* tetragonal Ag12Zn3Al [#123], neutral point defect C_i, 32-atom simulation cell: r2SCAN+D4 near-Fermi-level density of states (DOS, window half-width ≈ 0.4 eV) 0.260 states/eV per atom
* monoclinic LiTlZnSe2 [#12], (010) slab, 8.3 Å thick film: hybrid DFT (HSE06) ionization potential 5.45 eV
* tetragonal Ca2AsH [#129], (100) slab, 10.9 Å thick film: DFT (r2SCAN) E_vac − E_CBM 1.58 eV
* cubic MgCd3Ir4Rh4Al4 [#215]: DFT (PBEsol) atomic volume 14.5 Å3/atom
* monoclinic Pt5Sn [#12], (100) slab, 12.5 Å thick film: hybrid DFT (HSE06) near-Fermi-level density of states (DOS, window half-width ≈ 0.2 eV) 0.589 states/eV per atom
* tetragonal RhPtCu4 [#123], (101) slab, 10.5 Å thick film: SCAN+rVV10 (remark: doubtful: it includes the strain energy of another functional's geometry) γ_surf 2.24 J/m2
* cubic Hf3ZrCN3 [#221], point defect O_N, 1/12 substitution: DFT (PBEsol) near-Fermi-level density of states (DOS, window half-width ≈ 0.4 eV) 0.274 states/eV per atom
* orthorhombic LaInPo2 [#38], neutral point defect Cu_i, 24-atom cell, chemical potentials of the pure elements: DFT (PBEsol) formation energy E_f 0.96 eV